We ran GGA-PBEsol on a (110) thin film of Ca5ZnIn4 (thickness ≈ 8 Å) and found that its DOS within ~0.2 eV of E_F is 0.748 states/eV per atom.

We ran r²SCAN on the (110) surface of Bi2Si2O7 in C2/m (11.1 Å film) and found that its surface formation energy is 0.63 J/m2.

When aluminum incorporated on the germanium sublattice in GeSb4S7 in #164 (1 of 4 replaced) is calculated with PET-OMAD-S (machine-learned potential) (remark: doubtful: it includes the strain energy of another functional's geometry), the substitution energy is -1.46 eV.

We ran GGA-PBEsol on selenium incorporated on the arsenic sublattice (site 2 of 5) in Ga4Al2As5Sb in #1 (1 of 10 replaced) and found that its calculated largest energy gap near the Fermi level is 0.359 eV and its calculated E_gap (HOMO-LUMO) is 0.000 eV.

We ran HSE on a (001) slab of PdBiAs in #198 (film thickness 12.7 Å) and found that its DOS within ~0.2 eV of E_F is 0.267 states/eV per atom.

When a (11-20) film of Mg2Pd3Sb (about 9 Å thick (on the ordered crystal's own axes), with Li for the outermost Mg) is calculated with r²SCAN, the E_vac − E_F is 4.25 eV.

We ran GGA-PBEsol on LaPdMnGe2 in #119 (remark: without LO-TO splitting) and found that its highest-frequency Γ mode without LO–TO splitting is 233 1/cm.

We ran GGA-PBEsol on Na substituting for Ca in CaAgRhH6 in F-43m (1 in 8) and found that its substitution energy is 3.55 eV.

When cadmium incorporated on the sodium sublattice in NaNbO3 in #161 (1 of 8 replaced) is calculated with GGA-PBEsol (remark: doubtful), the cell spin magnetic moment is 0.309 Bohr magnetons and the maximum local spin moment is 0.039 Bohr magnetons.

When a (110) slab of WFe2Al in #123 (film thickness 8.1 Å) is calculated with EAM (force field), the surface formation energy is 2.02 J/m2.

When cadmium incorporated on the aluminum sublattice in SrAl2Se4 in #66 (1 of 16 replaced) is calculated with r²SCAN, the cell length a is 6.282 angstrom, the lattice parameter b is 11.00 angstrom, the unit cell dimension c is 11.04 angstrom, the average distance from the dopant site to its 4 nearest neighbors is 2.623 angstrom and the volume change per atom is 0.510 %.

We ran PET-OMAD-S (machine-learned potential) on CuGa2PSeS in #20 and found that its modulus of rigidity (Hill average) is 34.81 GPa, its Young's modulus E in the Hill approximation is 90.69 GPa, its highest Γ-point phonon frequency of the simulation cell is 361.8 1/cm, its alloy formation enthalpy from the I-4m2 parent compounds CuGa2PSe2 and CuGa2PS2 is -0.463 meV per atom, its isotropic Poisson ratio (VRH) is 0.303 and its v_L (polycrystal) is 5.062 km/s.

When Mn4AlZn3 in I4/mmm is calculated with MACE-MPA-0 (machine-learned potential), the formation energy per atom is -0.06 eV/atom.

When Ba3NiO4 in #167 is calculated with GGA-PBEsol, the cell spin magnetic moment is 8 Bohr magnetons and the maximum local spin moment is 1.231 Bohr magnetons.

When a neutral aluminum antisite on the arsenic site (site 7 of 7) in ordered In0.375Al0.625P0.125As0.875 in #6 (cell size N_atoms = 32) is calculated with r²SCAN, the average outward movement of the atoms coordinating the defect site is 0.075 angstrom and the maximum atomic displacement in the host lattice is 0.174 angstrom.

When RhPd4 in #166 is calculated with PET-OMat-S (machine-learned potential), the B_0 is 168 GPa.

We ran SevenNet-l3i5 (machine-learned potential) on the (0001) surface of η-TiNi3 in P63/mmc (18.5 Å film) and found that its surface formation energy is 1.75 J/m2.

We ran vdW-DF2 on CsH2PO4 in #43 and found that its calculated band gap is 4.97 eV.

When a neutral scandium vacancy in AlB2-type ScZn2 (cell size N_atoms = 36) is calculated with LDA, the DOS within ~0.4 eV of E_F is 0.662 states/eV per atom.

We ran WC on Pb4Si4Ge3C5 in Imm2 (remark: doubtful: it includes the strain energy of another functional's geometry) and found that its formation energy per atom is 0.64 eV/atom.

We ran LDA on a (100) slab of V5Cr4 in #139 (film thickness 8.7 Å) and found that its DOS within ~0.2 eV of E_F is 1.280 states/eV per atom.

We ran GGA-PBEsol on MgTaN2 in #141 and found that its formation energy per atom is -1.23 eV/atom.

We ran HSE on Pb3TiO5 in P21 and found that its calculated largest energy gap near the Fermi level is 3.602 eV and its calculated E_gap (HOMO-LUMO) is 3.602 eV.

When the (010) surface of TaRh2 in Cmmm (17.9 Å film) is calculated with r²SCAN+rVV10, the DOS within ~0.2 eV of E_F is 0.506 states/eV per atom.